When hexagonal UHg2 (space group P6/mmm) is calculated with HSEsol, the net magnetization is 1.10 Bohr magnetons per atom. We ran DFT-LDA on the (11-20) rhombohedral FeCo2Ni2 surface (space group R3m) (t_film = 6.1 Å) and found that its net magnetization is 1.52 Bohr magnetons per atom. We ran r2SCAN meta-GGA on the (010) orthorhombic MnBiSe2Br surface (space group Pnma) (t_film = 8.0 Å) (remark: not the ground state) and found that its net magnetization is 1.00 Bohr magnetons per atom. When FeRh5Ga4 (space group P4/mmm) is calculated with GGA-PBEsol, the net magnetization is 0.40 Bohr magnetons per atom. We ran HSEsol on the (0001) hexagonal Fe3Si surface (space group P63/mmc) (t_film = 4.1 Å) and found that its net magnetization is 2.13 Bohr magnetons per atom. We ran r2SCAN+rVV10 on trigonal Ta2NiS4 (space group P-3m1) (remark: doubtful: differences from other cells or methods may come from unequal k-meshes, smearings or other settings) and found that its net magnetization is 0.20 Bohr magnetons per atom. We ran r2SCAN meta-GGA on the (110) tetragonal FeCo4Al3 surface (space group P4/mmm) (t_film = 8.0 Å) and found that its net magnetization is 0.81 Bohr magnetons per atom. We ran GGA-PBEsol on the (100) monoclinic TlNi3O6 surface (space group C2/m) (t_film = 9.4 Å) and found that its net magnetization is 0.20 Bohr magnetons per atom. When orthorhombic Fe2CoNiGe8 (space group Immm) is calculated with HSE06 hybrid DFT, the net magnetization is 0.20 Bohr magnetons per atom. We ran HSE06 hybrid DFT on the (10-10) hexagonal Cr3Fe3GeAs2 surface (space group P-62m) (t_film = 20.4 Å) and found that its net magnetization is 1.90 Bohr magnetons per atom. When the (100) tetragonal Co2AgCu surface (space group I4/mmm) (t_film = 3.6 Å) is calculated with HSE06 hybrid DFT (remark: doubtful: the cells may be in different spin or electronic states, so their differences needn't come from the stated change), the net magnetization is 1.04 Bohr magnetons per atom. We ran vdW-DF-cx on trigonal MoCoNi (space group P3m1) and found that its net magnetization is 0.26 Bohr magnetons per atom. We ran r2SCAN+rVV10 on the (110) tetragonal Hf3Mn2Pd surface (space group P4/mmm) (t_film = 4.5 Å) and found that its net magnetization is 0.74 Bohr magnetons per atom. We ran GGA-PBEsol on the (001) trirutile-type NiTa2O6 surface (t_film = 18.0 Å) and found that its net magnetization is 0.22 Bohr magnetons per atom. When the (110) tetragonal Co3Zn surface (space group P4/mmm) (t_film = 3.6 Å) is calculated with GGA-PBEsol, the net magnetization is 1.22 Bohr magnetons per atom. When MnPtS2O8 (space group C2/m) is calculated with HSE06 hybrid DFT, the net magnetization is 0.58 Bohr magnetons per atom. We ran GGA-PBEsol on the (110) tetragonal HoPO4 surface (space group I41/amd) (t_film = 4.9 Å) and found that its net magnetization is 0.67 Bohr magnetons per atom. When the (001) monoclinic Ni3Cu4 surface (space group C2/m) (t_film = 15.6 Å) is calculated with GGA-PBEsol, the net magnetization is 0.09 Bohr magnetons per atom. We ran r2SCAN meta-GGA on the (001) orthorhombic ThCrS3 surface (space group Pnma) (t_film = 5.8 Å) (remark: not the ground state) and found that its net magnetization is 0.80 Bohr magnetons per atom. When the (110) surface of HfIrCoAl (space group F-43m) (6.5 Å film) is calculated with GGA-PBEsol, the net magnetization is 0.00 Bohr magnetons per atom. When orthorhombic Fe5IrCo8 (space group Amm2) is calculated with r2SCAN meta-GGA, the net magnetization is 2.09 Bohr magnetons per atom. We ran r2SCAN meta-GGA on Ag2Cu2TeO6 (space group C2/m) (remark: not the ground state) and found that its net magnetization is 0.18 Bohr magnetons per atom. When the (110) tetragonal Ti3FeIr2 surface (space group P4/mmm) (t_film = 4.1 Å) is calculated with GGA-PBEsol, the net magnetization is 0.24 Bohr magnetons per atom. We ran HSE06 hybrid DFT on a thin film exposing the (10-10) face of Cu5Al (~8 Å slab cut parallel to {11-20} of the hexagonal parent structure, with Co occupying the outermost Cu sites) and found that its net magnetization is 0.63 Bohr magnetons per atom. When the (010) alpha-Cu2V2O7 surface (t_film = 10.2 Å) is calculated with GGA-PBEsol (remark: not the ground state), the net magnetization is 0.17 Bohr magnetons per atom. We ran HSE12s on the (001) orthorhombic WTi3O8 surface (space group Immm) (t_film = 10.0 Å) and found that its net magnetization is 0.11 Bohr magnetons per atom. When monoclinic KFeCl4 (space group P21/c) is calculated with HSEsol, the net magnetization is 0.83 Bohr magnetons per atom. When the (11-20) surface of Mn2Co2SiGe (space group P-6m2) (7.9 Å film) is calculated with r2SCAN meta-GGA, the net magnetization is 1.39 Bohr magnetons per atom. We ran r2SCAN meta-GGA on tetragonal FePt2Ni (space group I-4m2) and found that its net magnetization is 1.19 Bohr magnetons per atom. We ran HSE06 hybrid DFT on the (010) surface of Fe2Hf3Si4 (space group C2/m) (5.8 Å film) and found that its net magnetization is 0.56 Bohr magnetons per atom. We ran PBEsol+U on FeAsO4 (space group Pmn21) (remark: not the ground state) and found that its net magnetization is 0.83 Bohr magnetons per atom. We ran r2SCAN meta-GGA on the (001) monoclinic Mn3Co2 surface (space group C2/c) (t_film = 5.8 Å) and found that its net magnetization is 2.74 Bohr magnetons per atom.